DFT results

Crystal & Space group & Method & Absorption of a small sphere in water (400 to 700 nm) [μm²/μm³] & Absorption of a small sphere in water (700 to 1350 nm) [μm²/μm³] \\
\hline
YRh3Cu2 & P6/mmm & r2SCAN & 15 & 3.2 \\
monoclinic AuTa2Se6 & C2/m & r2SCAN+rVV10 & 10 & 6.0 \\